r²SCAN gives Ta5W2 (space group R-3m) a volume per atom of 17 Å³/atom.
HSEsol gives a Co-for-In substitution (Co_{In}) in indium bismuthide (InBi) (space group P4/nmm) (on 1 of 16 sublattice sites) a density of electronic states g(E) within roughly 0.4 eV on either side of the Fermi level of 0.375 states/eV per atom.
GGA-PBEsol gives an Al-for-Y substitution (Al_{Y}) in YAuO2 (space group P63/mmc) (on 1 of 8 sublattice sites) a ΔE_sub of 2.6 eV.
GGA-PBEsol predicts that Zr3TiCo4Ge4 (space group Cm) has an enthalpy of formation of -0.7 eV/atom.
evGW@r2SCAN predicts that the neutral N self-interstitial (N_{i}) in H2HgNCl (space group Pmma) (40-atom supercell) (remark: doubtful) has a calculated largest eigenvalue gap in the neighborhood of the Fermi level of 3.628 eV.
DFT-LDA predicts that the (001) surface of ScSe2 (space group C2/m) (10.4 Å film) (remark: doubtful: it includes the strain energy of another functional's geometry) has a surface energy of 0.5 J/m2.
r²SCAN gives TaPt4 (space group I4/m) a volume per atom of 16 Å³/atom.
GGA-PBEsol gives a (010)-oriented CaLaAgTe3 surface (space group P21/m) (slab thickness = 8.7 Å) a CBM depth below vacuum of 3.7 eV.
GGA-PBEsol gives a neutral vacancy on the N sublattice (V_{N}) (2-fold site) in SrN6 (space group Fddd) (56-atom supercell) a total spin moment per cell of 1 μ_B and a maximum atom-resolved spin moment of 0.147 μ_B.
r²SCAN gives a film with its surfaces parallel to the (100) planes of Sc4GeS3 (~8 Å thick, outermost Sc replaced by Y) (remark: doubtful) a WF of 3.1 eV.
HISS predicts that Hg substituting for Zn (next to 1 Pd and 9 Zn) in LaPdZn11 (space group P-1) (1 in 22) has a density of electronic states g(E) within roughly 0.4 eV on either side of the Fermi level of 0.271 states/eV per atom.
r²SCAN predicts that FeIr4Zn (space group P4/mmm) (remark: not the ground state) has a magnetic moment per atom of 0.5 μ_B/atom.